DFT results

Formula, Case, Functional, Remark, Result
pristine monoclinic HfO2(-111), "surface O atom (bonded to 2 Hf, and to Sn of the adsorbate; 0.1 Å above the adsorbate-free surface's top heavy atom) beside the adsorbed product of the step Sn(NMe2)4 → Sn(NMe2)3* + NMe2*, adsorbed at an areal density of 0.76/nm²", PBEsol ΔSCF on r²SCAN+rVV10 geometries, "its lab check passed, but had no case like this; the product may have lower forms", "core-level O 1s binding energy (from the vacuum level of the adsorbate-free surface, calibrated to one measured line) 535.71 eV; core-level O 1s binding-energy shift (relative to the substrate's own line) 0.06 eV"
"hydroxylated bixbyite In2O3(111), with 3.4 bridging OH per nm²", "O atom (in C2F3O2; bonded to C, and to In of the surface; one of 2 alike) of the adsorbed product of the step OH* + CF3COOH → O2CCF3* + H2O, coverage 0.56 per nm²", r²SCAN ΔSCF on r²SCAN+rVV10 geometries, "its lab check passed, but had no case like this; the product may have lower forms", "core-level O 1s binding energy (from the vacuum level of the adsorbate-free surface, calibrated to one measured line) 536.71 eV; core-level O 1s binding-energy shift (relative to the substrate's own line) 2.84 eV; initial-state part of the O 1s shift (relative to the substrate's own line) 1.34 eV; final-state (screening) part of the O 1s shift (relative to the substrate's own line) 1.50 eV"
α-cristobalite SiO2(101) with 4.9 single silanols per nm², "O atom (in C2CoNO3; bonded to N; accepting an H bond from O) of the adsorbed product of the step Co(CO)3(NO) → Co(CO)2(NO)* + CO, coverage 0.61 per nm²", r²SCAN ΔSCF on r²SCAN+rVV10 geometries, "its lab check passed, but had no case like this; the product may have lower forms", "core-level O 1s binding energy (from the vacuum level of the adsorbate-free surface, calibrated to one measured line) 538.98 eV; core-level O 1s binding-energy shift (relative to the substrate's own line) 1.01 eV; initial-state part of the O 1s shift (relative to the substrate's own line) 2.18 eV; final-state (screening) part of the O 1s shift (relative to the substrate's own line) -1.17 eV"
bare Ru(0001), "O atom (bonded to C; one of 3 alike) of intact adsorbed Cr(CO)6, coverage 0.99 per nm²", RPBE ΔSCF on r²SCAN+rVV10 geometries, "its lab check passed, but had no case like this; at best metastable, as a reacted form is lower; a charge-transfer final state, so the main line may lie higher", "core-level O 1s binding energy (from the Fermi level, calibrated to one measured line) 532.71 eV"
hydroxylated anatase TiO2(001) surface (4.7 terminal OH/nm²), "surface O atom (bonded to H and 2 Ti; 1.4 Å below the adsorbate-free surface's top heavy atom) beside intact adsorbed Hf(NMe2)4, adsorbed at an areal density of 0.78/nm²", PBEsol ΔSCF on r²SCAN+rVV10 geometries, "its lab check passed, but had no case like this; the real surface's full reconstruction is left out; at best metastable, as a reacted form is lower", "core-level O 1s binding energy (from the vacuum level of the adsorbate-free surface, calibrated to one measured line) 536.48 eV; core-level O 1s binding-energy shift (relative to the substrate's own line) 0.80 eV"
amorphous Al2O3 with 7.2 OH per nm², "O atom (in a molecule with no bond to the surface; bonded to C; one of 3 alike) of intact adsorbed tricarbonyl(2,3-dimethylbutadiene)ruthenium, coverage 0.90 per nm²", r²SCAN ΔSCF on r²SCAN+rVV10 geometries, "its lab check passed, but had no case like this; one small patch, and a learned potential made the glass; the surface is metastable, as it has a lower form", "core-level O 1s binding energy (from the vacuum level of the adsorbate-free surface, calibrated to one measured line) 539.02 eV; core-level O 1s binding-energy shift (relative to the substrate's own line) 2.98 eV; initial-state part of the O 1s shift (relative to the substrate's own line) 3.08 eV; final-state (screening) part of the O 1s shift (relative to the substrate's own line) -0.10 eV"
hydroxylated wurtzite ZnO(0001) (5.6 bridging OH/nm²), "surface O atom (bonded to H and 2 Zn; 0.2 Å above the adsorbate-free surface's top heavy atom) beside intact adsorbed EtSH, adsorbed at an areal density of 0.92/nm²", PBEsol ΔSCF on r²SCAN+rVV10 geometries, "its lab check passed, but had no case like this; the slab has an unscreened polarization field; the slab's own field lowers the top's lines by roughly 0.2 eV against the substrate's; at best metastable, as a reacted form is lower; a bond of the surface opens", "core-level O 1s binding energy (from the vacuum level of the adsorbate-free surface, calibrated to one measured line) 534.39 eV; core-level O 1s binding-energy shift (relative to the substrate's own line) 0.87 eV"
non-crystalline Ta2O5 carrying 4.7 OH per nm² of surface, "O atom (in C7H12NOZr; bonded to H and Zr; accepting an H bond from O) of the adsorbed product of the step O-Zr(C5H5)(NMe2)2* + H2O → O-Zr(C5H5)(NMe2)(OH)* + HNMe2 (earlier: ZrCp(NMe2)3 binds at O-H and loses NMe2 as HNMe2), adsorbed at an areal density of 0.79/nm²", HSE06 ΔSCF on r²SCAN+rVV10 geometries, "its lab check passed, but had no case like this; one small patch, and a learned potential made the glass; the surface is metastable, as it has a lower form; the product may have lower forms", "core-level O 1s binding energy (from the vacuum level of the adsorbate-free surface, calibrated to one measured line) 536.47 eV; core-level O 1s binding-energy shift (relative to the substrate's own line) 1.16 eV"
bare Al(111), "O atom (bonded to C, and to Al of the surface) of intact adsorbed HCOOH, coverage 0.91 per nm²", RPBE ΔSCF on r²SCAN+rVV10 geometries, "its lab check passed, but had no case like this", "core-level O 1s binding energy (from the Fermi level, calibrated to one measured line) 531.09 eV"
"OH/H-terminated Ge(100)-(2×1) (one of each per dimer, all OH on the same side of the dimer row)", "surface O atom (bonded to H and Ge, and to Mg of the adsorbate; 0.1 Å below the adsorbate-free surface's top heavy atom) beside the adsorbed product of the step O-H* + MgCp2 → O-Mg(C5H5)* + CpH, adsorbed at an areal density of 0.78/nm²", PBEsol ΔSCF on r²SCAN+rVV10 geometries, "its lab check passed, but had no case like this; the product may have lower forms", "core-level O 1s binding energy (from the vacuum level of the adsorbate-free surface, calibrated to one measured line) 536.98 eV"
"hydroxylated rutile SnO2(110), with 4.7 terminal OH and 4.7 bridging OH per nm²", "O atom (in C2H5O; bonded to C, and to Sn of the surface; accepting 2 H bonds from O) of the adsorbed product of the step OH* + EtOH → OEt* + H2O, coverage 0.78 per nm²", HSE06 ΔSCF on r²SCAN+rVV10 geometries, "its lab check passed, but had no case like this; the product may have lower forms", "core-level O 1s binding energy (from the vacuum level of the adsorbate-free surface, calibrated to one measured line) 536.20 eV; core-level O 1s binding-energy shift (relative to the substrate's own line) 0.16 eV"
amorphous HfO2 between W(110) electrodes with 6.2 more O per nm², added O atom (bonded to 3 W at 2.03 to 2.08 Å; 1.3 Å outside the electrode's outer plane) at interstitial O (1.3 Å outside the electrode's outer plane) in a stack, LAK ΔSCF on r²SCAN geometries, "atoms' shifts narrowly missed their lab check; one small model of the interface; the stack has a lower, rebuilt form; includes a wider rearrangement of the stack; the oxide's binding energies are probably too high", "core-level O 1s binding energy (from the Fermi level, calibrated to one measured line) 530.52 eV"
hydroxylated β-Ga2O3(010) surface with 5.8 terminal and 5.8 bridging OH groups per nm², "O atom (in HOZn; bonded to H and Zn, and to Ga of the surface; accepting an H bond from O) of the adsorbed product of the step O-ZnEt* + H2O → O-Zn(OH)* + C2H6 (earlier: ZnEt2 binds at O-H and loses Et as C2H6), adsorbed at an areal density of 0.73/nm²", PBEsol ΔSCF on r²SCAN+rVV10 geometries, "its lab check passed, but had no case like this; the product may have lower forms", "core-level O 1s binding energy (from the vacuum level of the adsorbate-free surface, calibrated to one measured line) 537.31 eV; core-level O 1s binding-energy shift (relative to the substrate's own line) 1.54 eV"
bare GaN (10-10) substrate, "O atom (bonded to H and C; donating an H bond to N) of intact adsorbed acetylacetone (enol), adsorbed at an areal density of 1.01/nm²", r²SCAN ΔSCF on r²SCAN+rVV10 geometries, "its lab check passed, but had no case like this; at best metastable, as a reacted form is lower", "core-level O 1s binding energy (from the vacuum level of the adsorbate-free surface, calibrated to one measured line) 536.55 eV"
"Si0.5Ge0.5(100)-(2×1), with one Cl on each dimer atom", "O atom (in Cl2MoO2; bonded to Mo) of reacted MoO2Cl2 (turned into Cl3MoO2 (with Cl from the slab, on Si)), coverage 0.82 per nm²", HSE06 ΔSCF on r²SCAN+rVV10 geometries, "its lab check passed, but had no case like this; one random arrangement of the alloy; other products may be lower; less sure, as electrons probably drifted into a level that the hole pulls down", "core-level O 1s binding energy (from the vacuum level of the adsorbate-free surface, calibrated to one measured line) 537.08 eV"
"hydroxylated hexagonal La2O3(0001), with 10.0 OH per nm²", "surface O atom (bonded to 2 La, and to Ta of the adsorbate; level with the adsorbate-free surface's top heavy atom) beside the adsorbed product of the step O-H* + O-Ta(NMe2)4* → (O)2Ta(NMe2)3* + HNMe2 (earlier: Ta(NMe2)5 binds at O-H and loses NMe2 as HNMe2), coverage 0.83 per nm²", r²SCAN ΔSCF on r²SCAN+rVV10 geometries, "its lab check passed, but had no case like this; one of several forms of this termination; the surface is metastable, as it has a lower form; the product may have lower forms; a little less sure, as it converged slowly", "core-level O 1s binding energy (from the vacuum level of the adsorbate-free surface, calibrated to one measured line) 532.70 eV"